First-principles data

Ir1 Rh1 Ti6 [No. 65] / r2SCAN / EFG tensor eigenvalue Vzz for Rh 9.78 ×10²¹ V/m² / electric field gradient asymmetry η at the rhodium nucleus 0.17
K1 Pb1 Se2 Tl1 [No. 12] / r²SCAN+rVV10 / EFG tensor eigenvalue Vzz for Pb -11.5 ×10²¹ V/m² / electric field gradient asymmetry η at the lead nucleus 0.71
Rb2Hg2SnBr8 [C2/m] / r²SCAN+rVV10 / EFG tensor eigenvalue Vzz for Rb 1.44 ×10²¹ V/m² / electric field gradient asymmetry η at the rubidium nucleus 0.99 / Rb quadrupolar coupling constant CQ (absolute value) 4.66 MHz / max. NQR freq. (Rb) 2.68 MHz / EFG tensor eigenvalue Vzz for Sn 16.5 ×10²¹ V/m² / electric field gradient asymmetry η at the tin nucleus 0.05
Ce3 Pu1 Rb3 S8 [No. 166] / r²SCAN+rVV10 / EFG tensor eigenvalue Vzz for Rb -5.07 ×10²¹ V/m² / electric field gradient asymmetry η at the rubidium nucleus 0.44 / Rb quadrupolar coupling constant CQ (absolute value) 16.4 MHz / max. NQR freq. (Rb) 8.43 MHz
C18H12ClN2O2Rh [P-1] / r²SCAN+rVV10 / EFG tensor eigenvalue Vzz for Rh -12.9 ×10²¹ V/m² / electric field gradient asymmetry η at the rhodium nucleus 0.28 / EFG tensor eigenvalue Vzz for Cl 14.2 ×10²¹ V/m² / electric field gradient asymmetry η at the chlorine nucleus 0.29 / Cl quadrupolar coupling constant CQ (absolute value) 28.0 MHz / max. NQR freq. (Cl) 14.2 MHz
Cl3 Ga1 In2 [No. 2] / r²SCAN+rVV10 / EFG tensor eigenvalue Vzz for Ga -5.68 ×10²¹ V/m² / electric field gradient asymmetry η at the gallium nucleus 0.26 / Ga quadrupolar coupling constant CQ (absolute value) 23.5 MHz / max. NQR freq. (Ga) 11.9 MHz
Mg2Ag3Ge [P63/mmc] / r2SCAN / EFG tensor eigenvalue Vzz for Mg -0.86 ×10²¹ V/m² / electric field gradient asymmetry η at the magnesium nucleus 0.00 / Mg quadrupolar coupling constant CQ (absolute value) 4.14 MHz / max. NQR freq. (Mg) 1.24 MHz / EFG tensor eigenvalue Vzz for Ag -6.02 ×10²¹ V/m² / electric field gradient asymmetry η at the silver nucleus 0.18
B4 Tb1 V1 [No. 55] / r2SCAN / EFG tensor eigenvalue Vzz for V 5.50 ×10²¹ V/m² / electric field gradient asymmetry η at the vanadium nucleus 0.91 / V quadrupolar coupling constant CQ (absolute value) 6.92 MHz / max. NQR freq. (V) 1.35 MHz
B6 Nb2 Ti2 V1 [No. 65] / r2SCAN / EFG tensor eigenvalue Vzz for Ti -0.98 ×10²¹ V/m² / electric field gradient asymmetry η at the titanium nucleus 0.78 / Ti quadrupolar coupling constant CQ (absolute value) 5.87 MHz / max. NQR freq. (Ti) 1.18 MHz / EFG tensor eigenvalue Vzz for Nb -3.83 ×10²¹ V/m² / electric field gradient asymmetry η at the niobium nucleus 0.02
nickel digermanide [No. 12] / r2SCAN / EFG tensor eigenvalue Vzz for Ni -1.02 ×10²¹ V/m² / electric field gradient asymmetry η at the nickel nucleus 0.17 / Ni quadrupolar coupling constant CQ (absolute value) 3.98 MHz / max. NQR freq. (Ni) 2.00 MHz
Bi3 Mg1 Pd4 Sr2 [No. 115] / r²SCAN+rVV10 / EFG tensor eigenvalue Vzz for Sr 1.01 ×10²¹ V/m² / electric field gradient asymmetry η at the strontium nucleus 0.54 / Sr quadrupolar coupling constant CQ (absolute value) 7.43 MHz / max. NQR freq. (Sr) 1.21 MHz / EFG tensor eigenvalue Vzz for Mg 0.85 ×10²¹ V/m² / electric field gradient asymmetry η at the magnesium nucleus 0.00
Cu1 Li1 Na3 O6 Te1 [No. 5] / r²SCAN+U / EFG tensor eigenvalue Vzz for Li 0.166 ×10²¹ V/m² / electric field gradient asymmetry η at the lithium nucleus 0.13 / Li quadrupolar coupling constant CQ (absolute value) 0.160 MHz / max. NQR freq. (Li) 0.080 MHz / EFG tensor eigenvalue Vzz for Cu -19.7 ×10²¹ V/m² / electric field gradient asymmetry η at the copper nucleus 0.12
C8H16O4 [No. 79] / r²SCAN+rVV10 / EFG tensor eigenvalue Vzz for O 17.1 ×10²¹ V/m² / electric field gradient asymmetry η at the oxygen nucleus 0.87 / O quadrupolar coupling constant CQ (absolute value) 10.6 MHz / max. NQR freq. (O) 2.86 MHz
Ru6 Ta5 V1 [No. 71] / r2SCAN / EFG tensor eigenvalue Vzz for V -0.71 ×10²¹ V/m² / electric field gradient asymmetry η at the vanadium nucleus 0.64 / V quadrupolar coupling constant CQ (absolute value) 0.891 MHz / max. NQR freq. (V) 0.183 MHz
Al1 Cu2 Ga1 Te4 [No. 121] / r²SCAN+rVV10 / EFG tensor eigenvalue Vzz for Cu -0.93 ×10²¹ V/m² / electric field gradient asymmetry η at the copper nucleus 0.00 / Cu quadrupolar coupling constant CQ (absolute value) 4.92 MHz / max. NQR freq. (Cu) 2.46 MHz / EFG tensor eigenvalue Vzz for Ga 0.33 ×10²¹ V/m² / electric field gradient asymmetry η at the gallium nucleus 0.00
Zr4TaC4 [I4/m] / r2SCAN / EFG tensor eigenvalue Vzz for Zr 5.01 ×10²¹ V/m² / electric field gradient asymmetry η at the zirconium nucleus 0.52 / Zr quadrupolar coupling constant CQ (absolute value) 21.3 MHz / max. NQR freq. (Zr) 6.10 MHz / EFG tensor eigenvalue Vzz for Ta 53.6 ×10²¹ V/m² / electric field gradient asymmetry η at the tantalum nucleus 0.00
C18H30N4S2 [P-1] / r²SCAN+rVV10 / EFG tensor eigenvalue Vzz for S -23.7 ×10²¹ V/m² / electric field gradient asymmetry η at the sulfur nucleus 0.75 / S quadrupolar coupling constant CQ (absolute value) 39.7 MHz / max. NQR freq. (S) 21.6 MHz
Ag1 Ba1 Cl6 Mn1 [No. 163] / r²SCAN+U+rVV10 / EFG tensor eigenvalue Vzz for Mn -0.68 ×10²¹ V/m² / electric field gradient asymmetry η at the manganese nucleus 0.00 / Mn quadrupolar coupling constant CQ (absolute value) 5.40 MHz / max. NQR freq. (Mn) 1.62 MHz / EFG tensor eigenvalue Vzz for Cl 14.3 ×10²¹ V/m² / electric field gradient asymmetry η at the chlorine nucleus 0.40
Br5 K1 Li1 Np1 [No. 15] / r²SCAN+U / EFG tensor eigenvalue Vzz for K 1.91 ×10²¹ V/m² / electric field gradient asymmetry η at the potassium nucleus 0.32 / K quadrupolar coupling constant CQ (absolute value) 2.78 MHz / max. NQR freq. (K) 1.41 MHz / EFG tensor eigenvalue Vzz for Li 0.023 ×10²¹ V/m² / electric field gradient asymmetry η at the lithium nucleus 0.30
Mn1 Rh4 [No. 87] / r2SCAN / EFG tensor eigenvalue Vzz for Mn 0.26 ×10²¹ V/m² / electric field gradient asymmetry η at the manganese nucleus 0.00 / Mn quadrupolar coupling constant CQ (absolute value) 2.11 MHz / max. NQR freq. (Mn) 0.633 MHz / EFG tensor eigenvalue Vzz for Rh 1.23 ×10²¹ V/m² / electric field gradient asymmetry η at the rhodium nucleus 0.34
C3H9Al3NO14P3 [No. 9] / r²SCAN+rVV10 / EFG tensor eigenvalue Vzz for N -6.55 ×10²¹ V/m² / electric field gradient asymmetry η at the nitrogen nucleus 0.06 / N quadrupolar coupling constant CQ (absolute value) 3.24 MHz / max. NQR freq. (N) 2.48 MHz
C18H10Cl2O2S2 [No. 2] / r²SCAN+rVV10 / EFG tensor eigenvalue Vzz for O -16.2 ×10²¹ V/m² / electric field gradient asymmetry η at the oxygen nucleus 0.15 / O quadrupolar coupling constant CQ (absolute value) 10.0 MHz / max. NQR freq. (O) 2.99 MHz / EFG tensor eigenvalue Vzz for S -18.6 ×10²¹ V/m² / electric field gradient asymmetry η at the sulfur nucleus 0.97
Ag2 Br7 Rb1 Zn2 [No. 155] / r²SCAN+rVV10 / EFG tensor eigenvalue Vzz for Rb -3.86 ×10²¹ V/m² / electric field gradient asymmetry η at the rubidium nucleus 0.00 / Rb quadrupolar coupling constant CQ (absolute value) 12.4 MHz / max. NQR freq. (Rb) 6.22 MHz / EFG tensor eigenvalue Vzz for Ag 14.5 ×10²¹ V/m² / electric field gradient asymmetry η at the silver nucleus 0.00
C10H8O6Pb [No. 15] / r²SCAN+rVV10 / EFG tensor eigenvalue Vzz for Pb -34.3 ×10²¹ V/m² / electric field gradient asymmetry η at the lead nucleus 0.61
hexagonal manganese arsenide / r2SCAN / EFG tensor eigenvalue Vzz for Mn -2.67 ×10²¹ V/m² / electric field gradient asymmetry η at the manganese nucleus 0.00 / Mn quadrupolar coupling constant CQ (absolute value) 21.3 MHz / max. NQR freq. (Mn) 6.39 MHz / EFG tensor eigenvalue Vzz for As 1.66 ×10²¹ V/m² / electric field gradient asymmetry η at the arsenic nucleus 0.00
Au1 Nb2 S6 [No. 12] / r²SCAN+rVV10 / EFG tensor eigenvalue Vzz for Nb -5.42 ×10²¹ V/m² / electric field gradient asymmetry η at the niobium nucleus 0.90 / Nb quadrupolar coupling constant CQ (absolute value) 41.9 MHz / max. NQR freq. (Nb) 6.51 MHz
SiH2Se [Pnna] / r²SCAN+rVV10 / EFG tensor eigenvalue Vzz for Se -33.4 ×10²¹ V/m² / electric field gradient asymmetry η at the selenium nucleus 0.37
Ni1 Se2 Zr1 [No. 10] / r2SCAN / EFG tensor eigenvalue Vzz for Ni 1.83 ×10²¹ V/m² / electric field gradient asymmetry η at the nickel nucleus 0.39 / Ni quadrupolar coupling constant CQ (absolute value) 7.17 MHz / max. NQR freq. (Ni) 3.68 MHz
Co1 Ga1 Pu1 [No. 189] / r2SCAN / EFG tensor eigenvalue Vzz for Ga -4.42 ×10²¹ V/m² / electric field gradient asymmetry η at the gallium nucleus 0.25 / Ga quadrupolar coupling constant CQ (absolute value) 18.3 MHz / max. NQR freq. (Ga) 9.23 MHz
barium superoxide [No. 5] / r2SCAN / EFG tensor eigenvalue Vzz for Ba -10.1 ×10²¹ V/m² / electric field gradient asymmetry η at the barium nucleus 0.46 / Ba quadrupolar coupling constant CQ (absolute value) 57.5 MHz / max. NQR freq. (Ba) 29.8 MHz
SrSiS3 [P21/c] / r²SCAN+rVV10 / EFG tensor eigenvalue Vzz for Sr -4.37 ×10²¹ V/m² / electric field gradient asymmetry η at the strontium nucleus 0.72 / Sr quadrupolar coupling constant CQ (absolute value) 32.2 MHz / max. NQR freq. (Sr) 5.13 MHz / EFG tensor eigenvalue Vzz for Si -3.79 ×10²¹ V/m² / electric field gradient asymmetry η at the silicon nucleus 0.86
Ba1 In2 Pt2 [No. 15] / r2SCAN / EFG tensor eigenvalue Vzz for Ba -13.0 ×10²¹ V/m² / electric field gradient asymmetry η at the barium nucleus 0.82 / Ba quadrupolar coupling constant CQ (absolute value) 74.5 MHz / max. NQR freq. (Ba) 41.2 MHz / EFG tensor eigenvalue Vzz for In 20.0 ×10²¹ V/m² / electric field gradient asymmetry η at the indium nucleus 0.76